Q: What does r²SCAN give for a (001) slab of monoclinic BaS₄Ti in C2/c, No. 15 (8.3 Å thick)?
A: The γ_surf is 0.31 J/m².